Calculated properties

Ba2LaFe3O9 in P-3m1; r2SCAN+U; E_form -2.40 eV per atom